Simulation summary

At the r²SCAN level, an O atom (bonded to 1 Ga and 2 Zn; 3.46 Å from the defect) at interstitial H (charge +1; as a hydroxyl; nearest metals Ga at 2.4 Å, Ga at 2.6 Å, Zn at 2.6 Å, Zn at 2.9 Å and Ga at 3.0 Å) in InGaZnO₄ (amorphous, low density, 5.53 g/cm³) (remark: not checked against measurements; a learned potential made the glass; without the cell's charged background, about 0.2 eV higher per unit of positive charge; with the core hole its sign may differ) shows an initial-state O 1s binding-energy shift (relative to its element's mean in the defect-free film) of -0.60 eV and an initial-state O 1s binding-energy shift (relative to the same atom without the defect) of 0.24 eV.

At the GGA-PBEsol level, interstitial H in a stack of monoclinic ZrO2(010) between TiN(001) electrodes (3.6 Å inside the electrode from interface 2, 9.2×10¹³ per cm²) (remark: one site in one model; its own relaxation would lower it; not checked against measurements) shows a formation energy at the electrode's Fermi level (against H2 molecules) of 1.89 eV.

At the r2SCAN+rVV10 level, (1-ethyl-1,4-cyclohexadiene)(ethylbenzene)ruthenium adsorbed on a full inhibitor layer of (dimethylamino)trimethylsilane (bound by SiMe3(NMe2) → SiC5H14N* + ½ H2; 1.9 per nm²), less one molecule per cell, on clean Ru(0001) surface (A = 1.57 nm² per cell) (remark: not checked against measurements) shows a molecular adsorption energy (negative if bound) of -1.73 eV.

According to harmonic transition-state theory on RPBE//rev-vdW-DF2, *CH₂CH + *O → *C₂H₂ + *OH on Ni(111) has a log10 of the forward rate constant in s⁻¹ (200 °C, per site at unit coverages) of 2.9, a log10 of the forward rate constant in s⁻¹ (300 °C, per site at unit coverages) of 4.7, a log10 of the forward rate constant in s⁻¹ (400 °C, per site at unit coverages) of 6.0 and a log10 of the backward rate constant in s⁻¹ (300 °C, per site at unit coverages) of 1.5.

At the LAK + Boltzmann transport with a constant mean free path level, Heusler SnCuRh₂ (Fm3̄m) (relaxed using the r2SCAN functional) (remark: not checked against measurements) shows a transverse orbital magnetoresistance Δρ/ρ (averaged over three axes, with field times mean free path at 100 T nm) of 0.40 %, a transverse orbital magnetoresistance Δρ/ρ (averaged over three axes, with field times mean free path at 1000 T nm) of 15 %, a longitudinal orbital magnetoresistance Δρ/ρ (averaged over three axes, with field times mean free path at 100 T nm) of 0.072 % and a longitudinal orbital magnetoresistance Δρ/ρ (averaged over three axes, with field times mean free path at 1000 T nm) of 1.8 %.

At the r2SCAN+rVV10 level, trifluoroacetylacetone (enol) adsorbed on α-cristobalite SiO2(101) with 2.4 OSiMe3 and 2.4 OH per nm² (0.61 intact molecules per nm²) (remark: not checked against measurements; distant slab atoms move, so it may depend on the cell's size; one of several forms of this termination; at best metastable, as a reacted form is lower in r2SCAN+rVV10) shows an adsorption energy (negative if bound) of -0.74 eV.

At the PBE0-D3(BJ)//ωB97X-D3(BJ) level, the gas-phase EI fragmentation pathway MoFCl₅ + e⁻ → MoCl₅ + F⁺ + 2e⁻ (remark: not checked against measurements) shows a thermochemical threshold energy at 0 K of 20.14 eV.

According to HSE, an arsenic-on-bismuth substitution in rhombohedral bismuth telluride (R3̄m) (remark: this method missed its lab check) has an only stable charge of 0.00 e.

At the ωB97M-V//r2SCAN+rVV10 level, the reaction F* + aniline → NHPh* + HF on fluorine-functionalized amorphous HfO₂ at a coverage of 6.7 F/nm² (A = 1.19 nm² per cell) (remark: r2SCAN+rVV10 missed its lab check on barriers; includes a rearrangement of the surface; one patch of a glass that a learned potential made; the slab has a lower form) shows an activation barrier (from the adsorbed state) of 1.98 eV.

According to r²SCAN, an aluminum monovacancy in Al₂Sc intermetallic (Fd3̄m) (remark: not checked against measurements) has a migration volume of 1.0 Å³, a Vineyard attempt frequency of 6.7 THz and a magnitude of the saddle's imaginary frequency of 3.6 THz.

At the r2SCAN+rVV10 level, hydroxylated α-Al₂O₃(0001) at 15.3 bridging OH per 100 Å² after adsorbing 1.5 HCl per 100 Å² (surface area of 1.37 nm² per cell) (remark: from a provisional projection) shows a mean H-O ICOHP (added H bonded to 1 O) of -6.67 eV and a mean H-O bond order ICOBI (added H bonded to 1 O) of 0.53.

At the PBEsol ΔSCF on r2SCAN+rVV10 geometries level, a C atom (bonded to 3 H and C; one of 2 alike) of gaseous methoxo(methyl)bis(methylcyclopentadienyl)zirconium (Zr(MeCp)2Me(OMe)) (gas phase, single molecule) (remark: its lab check passed, but lacked some of these elements) shows a core-level C 1s binding energy (from the vacuum level, calibrated to one measured line) of 290.45 eV and a core-level C 1s binding-energy shift (relative to C bonded to 4 H in gaseous CH4) of -0.39 eV.

According to r2SCAN+rVV10, the band of the Si-Cl stretch of Cl bonded to Si (mixed with the motion of the slab's own bonds; one mode per cell) at the reacting site after the step MoO2Cl2 → MoO2Cl* + Cl* on bare Si(100), with buckled dimers (p(2×2)) (1.2 nm² cell) (remark: not checked against measurements; this method's intensities are noisy on Si and Ge, and weak ones by twofold or more; the product may have lower forms) has an infrared intensity (per cell, field normal to the surface) of 13 km/mol.

At the scalar-relativistic Hartree-Fock level, the isolated neutral Ar–Pb diatomic system (lowest-lying state found, classical elastic scattering, repulsive part of the interaction, vs. relative kinetic energy) (remark: not checked against measurements) shows a momentum-transfer cross section (at 100 eV) of 5.01 Å², a momentum-transfer cross section (at 300 eV) of 2.98 Å², a momentum-transfer cross section (at 1000 eV) of 1.57 Å² and a momentum-transfer cross section (at 3000 eV) of 0.804 Å².

According to ωB97M-V//ωB97X-D3(BJ), gaseous C2F5I (name: pentafluoroiodoethane) has a I 5p share of the orbital emptied by vertical ionization of 96 % and a root-mean-square radius of the orbital emptied by vertical ionization of 1.5 Å.

At the ωB97M-V//ωB97X-D3(BJ) level, gaseous TaFCl4 (name: tetrachlorofluorotantalum) (remark: not checked against measurements) shows a vertical ionization energy of 11.54 eV, an adiabatic ionization energy of 10.49 eV, a vertical electron affinity of 1.99 eV, an adiabatic electron affinity of 2.64 eV and an anion vertical detachment energy of 2.99 eV.